Calculated properties

Ga dangling bond (backed by two As and one O) with added SH near the interface of Al2O3 on Ga-terminated GaAs(001), GaAs side, 0.7 Å from interface 1, i.e. the upper (001) face of GaAs with cation termination meeting Al₂O₃ by r2SCAN (remark: one site in one model; shallow levels aren't counted; a lower structure may be missing; the passivant also bonds to other atoms) → stable charge state across the GaAs band gap 0.00 e